Compound	System	Theory	Remark	C_Q (e²qQ/h) of ¹⁷O [MHz]
amorphous InGaZnO4 generated with a cooling rate of 3 K/ps	O atom (bonded to 2 In and 1 Zn at 1.97 to 2.17 Å), non-defective cell, melt-quench realization 1	LAK on r²SCAN geometries	such values missed their lab check; a learned potential made the glass	3.94